DFT results

Q: What does r2SCAN give for Al5MnSc in P4/mmm, tetragonal?
A: The Mn quadrupolar coupling magnitude is 8.35 MHz and the highest NQR transition frequency for Mn is 2.51 MHz.